Computed values

Si0.5Ge0.5(100)-(2×1), with one H on each dimer atom, then modified (added O: 3.3 per nm²), recoil ejection of SiHO from the surface, kick along the outward normal to the group SiHO as a whole with ligands that it shared with its neighbours, which has 1 Si-Ge, 1 Si-O and 1 O-Si bonds to the surface and whose Si lies 1.36 Å below the highest atom, 1.22 nm² cell at 0 K
functional: r2SCAN molecular dynamics
remark: not checked against measurements
estimated kinetic energy of outward center-of-mass motion of escaped SiHO for a recoil of 11.79 eV: 0.48 eV
estimated kinetic energy of outward center-of-mass motion of escaped SiHO for a recoil of 13.85 eV: 2.89 eV